Computed values

We ran optB88-vdW on AgGaSeTe in Cc and found that its formation energy is -0.32 eV per atom. We ran TM on Ga2CuPt2 in No. 164 (remark: doubtful: the cell isn't fully relaxed) and found that its formation energy is -0.43 eV per atom. When Al4PAsSb2 in P-4m2 is calculated with SevenNet-l3i5 (machine-learned potential), the formation energy is -0.32 eV per atom. When RhAl2 in No. 12 is calculated with HSE06 (remark: doubtful: it includes the strain energy of another functional's geometry), the formation energy is -0.76 eV per atom.